Computed values

| Crystal | Space group | Case | Functional | Remark | Frequency of the lowest Γ-point optical mode (negative values denote imaginary frequencies) [cm-1] |
|---|---|---|---|---|---|
| AlScAg2O4 | P-3m1 | - | revPBE | - | 39.34 |
| Cu2O | Pn-3m | +2.25% shear strain between [001] and [110] | revPBE | - | 45.89 |
| Ag3LiCl4 | C2/m | - | GFN1-xTB (tight binding) | doubtful: it relaxed to a cell whose proportions differ from the given one's by over 8% | 40.27 |
| t-Te | - | (0001) in-plane biaxial strain of +2.4%, no out-of-plane cell relaxation | PBE+D3 | - | 79.52 |
| MoWSe4 | - | 2D slab, strained +1% along both in-plane axes | PBEsol | - | 100.2 |
| Mg4SSeTe2 | P4/mmm | - | SevenNet-l3i5 (machine-learned potential) | - | -101.7 |
| epsilon-FeSi | - | -0.8% axial strain in the [111] direction | SevenNet-0 (machine-learned potential) | - | 111.7 |
| InBiS2 | P-6m2 | - | PBE | - | -55.79 |
| Al2Ni7Ge2 | P-6m2 | - | PET-OMat-S (machine-learned potential) | - | 28.14 |
| B2 RuSi | - | ε = -3% along [110], all other strain components zero | PBE | - | 210.5 |
| ZnCdMg2O4 | Pm | - | SevenNet-l3i5 (machine-learned potential) | - | 82.08 |
| GaInP2 | P3m1 | (0001) in-plane biaxial strain of +2.4%, no out-of-plane cell relaxation | GFN1-xTB (tight binding) | - | 58.68 |
| C | - | sheet, +2% uniaxial strain in its plane, at right angles to a shortest lattice vector | CHGNet 0.3.0 (machine-learned potential) | - | 469.9 |
| In2AlScN4 | P2/m | (001) biaxial strain, ε = +2% | PBE | - | 67.63 |
| V3Ti3GeSi2 | P-6 | - | SevenNet-0 (machine-learned potential) | - | 130.0 |
| W2MoSi6 | C2/m | - | MACE-MPA-0 (machine-learned potential) | - | 134.4 |